BN [F-43m], Cr at an interstitial site, charge state q = 0
functional: r2SCAN meta-GGA
remark: rough, as an atom is too loosely held to be harmonic
stretching force constant between Cr and B (the nearest B): 21.0 eV/Å²
stretching force constant between Cr and B (the 2nd to 3rd nearest B): 19.3 eV/Å²
stretching force constant between Cr and B (the 4th nearest B): 16.6 eV/Å²
stretching force constant between Cr and N (the 2 nearest N): 17.2 eV/Å²
stretching force constant between Cr and N (the 3rd nearest N): 16.3 eV/Å²
stretching force constant between Cr and N (the 4th nearest N): 16.5 eV/Å²